{"compound": "SiO2", "space_group": "P3121, no. 152", "system": "α-quartz, uniaxial compression along [0001], all other stress components relaxed", "method": "r2SCAN", "remark": "past the first instability in r2SCAN", "frequency of the softest non-translational phonon mode in a small supercell under 14% compressive strain (negative values denote imaginary modes) [THz]": -1.33, "frequency of the softest non-translational phonon mode in a small supercell under 16% compressive strain (negative values denote imaginary modes) [THz]": -1.76}
{"compound": "Mo", "space_group": "Im-3m", "system": "in compression along [111], other stresses relaxed", "method": "r2SCAN", "frequency of the softest non-translational phonon mode in a small supercell under 8% compressive strain (negative values denote imaginary modes) [THz]": 1.98, "frequency of the softest non-translational phonon mode in a small supercell under 10% compressive strain (negative values denote imaginary modes) [THz]": 1.02}
{"compound": "WSi2", "space_group": "I4/mmm, no. 139", "system": "C11b structure, uniaxial compression along [001], all other stress components relaxed", "method": "r2SCAN", "frequency of the softest non-translational phonon mode in a small supercell under 12% compressive strain (negative values denote imaginary modes) [THz]": 3.98, "frequency of the softest non-translational phonon mode in a small supercell under 16% compressive strain (negative values denote imaginary modes) [THz]": -0.36}
{"compound": "MoSi2", "space_group": "I4/mmm", "system": "C11b structure, in uniaxial strain normal to (110), lateral lattice held", "method": "r2SCAN", "remark": "past the first instability in r2SCAN", "lowest normal-mode frequency of a small supercell at tensile strain ε = 12% (centre-of-mass translations omitted, negative for an unstable mode) [THz]": -2.36, "lowest normal-mode frequency of a small supercell at tensile strain ε = 18% (centre-of-mass translations omitted, negative for an unstable mode) [THz]": -5.40}
{"compound": "Si3N4", "space_group": "P63/m, no. 176", "system": "β-Si3N4-type lattice, equal triaxial tensile stresses", "method": "r2SCAN", "lowest vibrational frequency of a small supercell at 12% average linear strain (rigid translations removed, imaginary shown as negative) [THz]": 5.30}
{"compound": "LiTaO3", "space_group": "R3c, no. 161", "system": "structure type LiNbO3, tensile axis ∥ [2-1-10], other σij = 0", "method": "r2SCAN", "lowest normal-mode frequency of a small supercell at tensile strain ε = 7.5% (centre-of-mass translations omitted, negative for an unstable mode) [THz]": 2.82}
{"compound": "InP", "space_group": "F-43m, no. 216", "system": "under [111] uniaxial tensile stress", "method": "r2SCAN", "lowest normal-mode frequency of a small supercell at tensile strain ε = 15% (centre-of-mass translations omitted, negative for an unstable mode) [THz]": 1.54}
{"compound": "Co", "space_group": "P63/mmc, no. 194", "system": "under [10-10] uniaxial compressive stress", "method": "PBEsol", "frequency of the softest non-translational phonon mode in a small supercell under 8% compressive strain (negative values denote imaginary modes) [THz]": 2.34}
{"compound": "Ga2O3", "space_group": "C2/m, no. 12", "system": "β-Ga₂O₃ prototype, setting b < c < a, β = 104°, tensile axis ∥ [100], other σij = 0", "method": "r2SCAN", "lowest normal-mode frequency of a small supercell at tensile strain ε = 10% (centre-of-mass translations omitted, negative for an unstable mode) [THz]": 2.47}
{"compound": "Si", "space_group": "Fd-3m, no. 227", "system": "relaxed [100] tensile loading at a fixed hydrostatic pressure of −2 GPa, stress and strain measured from equilibrium at that pressure", "method": "r2SCAN", "lowest normal-mode frequency of a small supercell at tensile strain ε = 25% (centre-of-mass translations omitted, negative for an unstable mode) [THz]": 3.53}
{"compound": "W", "space_group": "Im-3m", "system": "under a constant hydrostatic tension of 2 GPa, in tension along [111], other stresses relaxed, stress and strain counted from the hydrostatic state", "method": "r2SCAN", "lowest normal-mode frequency of a small supercell at tensile strain ε = 22.5% (centre-of-mass translations omitted, negative for an unstable mode) [THz]": 2.21}
{"compound": "TiN", "space_group": "Fm-3m, no. 225", "system": "constant hydrostatic P = −2 GPa, (110)[1-10] shear, other σij relaxed, stress and strain referenced to the state under P alone", "method": "r2SCAN", "lowest vibrational frequency of a small supercell strained 10.5% in shear (rigid translations removed, imaginary shown as negative) [THz]": 1.75}